vacancy-ordered double perovskite Cs₂SnCl₆(111) in Fm3̄m, 17.9 Å thin film by HSE06@PBE => electron affinity 3.7 eV
Be3La2As2P2 in Amm2 by PET-MAD-S 1.6 (machine-learned potential) => bulk modulus 69 GPa